First-principles data

Calculations on a surface Si atom (bonded to 4 N; 0.2 Å below the adsorbate-free surface's top heavy atom) beside reacted CF4 (split into CF2 (on N) and 2 × F (on Si)) on bare (0001)-oriented β-Si3N4 surface (coverage 0.67 per nm²) with HSE06 ΔSCF on r2SCAN+rVV10 geometries (remark: its lab check passed, but had no case like this; the surface is metastable, as it has a lower form; other products may be lower) yield a BE(Si 2p3/2) relative to E_vac of the surface prior to adsorption (single-line experimental calibration) of 108.03 eV and a Si 2p3/2 CLS relative to the substrate component of 1.22 eV.